DFT results

RPBE//r2SCAN+rVV10 predicts that the etch step (*O)3SiF + CH2F2(g) → (*O)2SiF2 + *OCH2F (CH2F2 breaking the Si-O back bond) on a-SiO2 (4.1 OH/nm²) (at the Si that starts bonded to F at 1.58, O at 1.60, O at 1.61 and O at 1.63 Å, whose 1.63 Å bond breaks, 1.45 nm² cell) (remark: not checked against measurements; one patch of a glass that a learned potential made; one site of one small amorphous model; the reference surface relaxed to a lower form; the surface is metastable, as it has a lower form) has a reactant adsorption energy (negative if bound) of 0.09 eV, an E_rxn (product minus isolated reactants) of -0.90 eV and a product energy relative to the separated reactants at the best site found of -1.00 eV.